DFT results

## decomposition step of surface-bound cyclic CCH(O)CHCHCH to cyclic C(O)CCHCHCH plus adsorbed H on Cu(111)
rev-vdW-DF2 results
remark: not checked against measurements
reaction energy (each species adsorbed separately): -0.24 eV

## amorphous In-Ga-Zn-O (In:Ga:Zn = 3:2:1), O atom (bonded to 2 In and 1 Ga; 3.71 Å from the defect) at interstitial H (charge -1; as H on metal; nearest metals Zn at 1.7 Å, In at 1.8 Å, In at 2.6 Å, In at 3.3 Å and Ga at 3.7 Å)
HSE06 on r2SCAN geometries results
remark: such values missed their lab check; a learned potential made the glass; usually not the lowest form at this charge
quadrupole coupling C_Q of ¹⁷O: 6.08 MHz